DFT results

1. BF₅Mg (space group C2/c): r2SCAN meta-GGA G 25 GPa, Young's modulus of elasticity 60 GPa
2. In₂Se (indium(I) selenide) (space group P3̄m1): r2SCAN+rVV10 K0 36 GPa
3. Li2BaIn (space group Pmmn), (001) surface: BEEF-vdW, on RPBE's structures BEEF-vdW adsorption energy of COOH -1.63 eV, BEEF-vdW adsorption energy difference (COOH minus HCOO) 1.68 eV, BEEF-vdW adsorption energy of HCOO -3.32 eV
4. N₄NaZr₃ (space group R3̄m), (0001) surface plane: r2SCAN meta-GGA (remark: on (0001), N next to Na, H to N) r²SCAN co-adsorption energy of adjacent NH₃ fragments -0.74 eV
5. HfIn₃Mg₂ (space group P4/mmm), (001) surface plane: r2SCAN meta-GGA r2SCAN E_ads(H₂, molecular) -0.10 eV
6. AlCuHg₂Se₄ (space group I4̄), neutral copper vacancy, at the Cu-rich extreme: r2SCAN meta-GGA energy of formation 0.45 eV
7. Sc₅Se₈ (space group C2/m): r2SCAN+rVV10 crystal density 4.47 g cm⁻³, E_hull (compound itself excluded from the hull) 78 meV per atom, cohesive energy (E_coh) 5.11 eV/atom, electronic DOS g(EF) 0.36 per eV per atom
8. Ga₂Mn (space group P4/mmm), double counting: fixed, kelvin: 600: r2SCAN+DMFT at 600 K with a fixed double counting, paramagnetic DMFT-calculated electronic gap of the paramagnet 0.0 eV